sapphire (aluminum oxide), Al-site In (In_Al), charge +1, spin 1/2, about C1 symmetry, nucleus: O with 3 Al at 1.86 to 2.06 Å and 1 In at 2.37 Å, with the most spin by HSE06 => integrated p spin density inside the atomic PAW sphere 0.437 electrons